formula & space group & functional & result \\
\hline
V5MoAl2 & #139 & r2SCAN & resistivity × MFP, worst axis 29.6 ×10⁻¹⁶ Ω m² \\
NiCu2Zn9 & #2 & r2SCAN & resistivity × MFP, worst axis 9.60 ×10⁻¹⁶ Ω m² \\
Ba4In3 & #15 & r2SCAN & resistivity × MFP, worst axis 67.3 ×10⁻¹⁶ Ω m² \\
Zr3Ni2RuGa3 & P-62m & r2SCAN & resistivity × MFP, worst axis 59.6 ×10⁻¹⁶ Ω m² \\
C49-titanium disilicide & - & r2SCAN & resistivity × MFP, worst axis 41.5 ×10⁻¹⁶ Ω m² \\
Zr3TiRh2 & #123 & r2SCAN & resistivity × MFP, worst axis 30.8 ×10⁻¹⁶ Ω m² \\
BaNi2Ge2 & #12 & r2SCAN & resistivity × MFP, worst axis 24.2 ×10⁻¹⁶ Ω m² \\
Sr4AlGe3 & #25 & r2SCAN & resistivity × MFP, worst axis 729 ×10⁻¹⁶ Ω m² \\
Zr4Nb2C3As3 & #15 & r2SCAN & resistivity × MFP, worst axis 40.8 ×10⁻¹⁶ Ω m² \\
ZrVMn4 & #160 & r2SCAN & resistivity × MFP, worst axis 15.7 ×10⁻¹⁶ Ω m²; transport spin polarisation 27 % \\
LaYCu4Sn4 & #99 & r2SCAN & resistivity × MFP, worst axis 27.9 ×10⁻¹⁶ Ω m² \\
ZrPd4Al3 & #166 & r2SCAN & resistivity × MFP, worst axis 11.1 ×10⁻¹⁶ Ω m² \\